Calculated properties

r²SCAN predicts that N at a vacancy trap site in rhodium (space group Fm-3m) (vacancies in equilibrium, under 1 bar of N2, if no compound forms) (remark: not checked against measurements) has a log10 of the nitrogen solubility (atoms per host atom) at 100 °C of -39.6, a log10 of the nitrogen solubility (atoms per host atom) at 400 °C of -23.6 and a log10 of the nitrogen solubility (atoms per host atom) at 800 °C of -16.1. PBEsol on rescaled r2SCAN geometries gives N trapped at a vacancy in Pd (space group Fm-3m) (vacancies in equilibrium, under 1 bar each of NH3 and H2, if no compound forms) (remark: not checked against measurements; run without spin, though r2SCAN would give the crystal moments) a log10 of the nitrogen solubility (atoms per host atom) at 100 °C of -39.3, a log10 of the nitrogen solubility (atoms per host atom) at 400 °C of -20.9 and a log10 of the nitrogen solubility (atoms per host atom) at 800 °C of -12.1.